[PET-OMat-S (machine-learned potential)] InGaAl2Sb4 [Amm2], neutral Ga-on-Al antisite defect (site 2 of 2), supercell size: 32 atoms, reference: pure elements: formation energy = 0.02 eV
[optB86b-vdW] La3Pt2NiIn3 [P31m] (remark: doubtful: the average over energy may be far from the value at the Fermi level itself, and can even change the other way): N(E) within ~0.4 eV of E_F = 0.681 states/eV per atom
[BEEF-vdW] AuCu3 [P63/mmc], Ni-on-Cu substitution, 1/18 substitution (remark: doubtful: it includes the strain energy of another functional's geometry): substitution energy = 0.09 eV
[r²SCAN] Pt2PdNi4 [R3m]: N(E) within ~0.4 eV of E_F = 0.834 states/eV per atom, degree of spin polarisation around E_F = -58.42 %, highest spin magnetic moment among all atomic sites = 1.085 μB
[r2SCAN+SOC] Sn4GeSi7 [Cm], neutral vacancy on the Sn sublattice (site 4 of 4), supercell size: 36 atoms, reference: pure elements (remark: doubtful: it includes the strain energy of another functional's geometry): formation energy = 0.86 eV
[AM05] MAX-phase Ti2GaN, Pb-on-Ti substitution, 25% Pb doping: N(E) within ~0.4 eV of E_F = 0.463 states/eV per atom
[PBEsol] Ta3TiC4 [I4/mmm], (100) surface, 4.4 Å film: work function = 3.42 eV
[HSE06] Cd6HgSe7 [R3m], neutral Li interstitial, supercell size: 42 atoms, reference: pure elements (remark: doubtful: it includes the strain energy of another functional's geometry): formation energy = -0.48 eV
[SevenNet-l3i5 (machine-learned potential)] Ru3Pt2Ni [Cm], (010) slab, t_film = 4.1 Å: surface formation energy = 2.28 J m-2
[HSE06+D3(BJ)] α-ZrNCl, isolated sheet, 3-layer: ionization potential (IP) = 7.19 eV
[HSE06] Hf2ZnN, (11-20) thin film, thickness: approx. 10 Å, indexing: ordered cell: N(E) within ~0.2 eV of E_F = 0.360 states/eV per atom
[LDA] MoSCl3 [P-1], O substituting for Cl (site 2 of 3), 1 in 24 (remark: doubtful: it includes the strain energy of another functional's geometry): substitution energy = -0.86 eV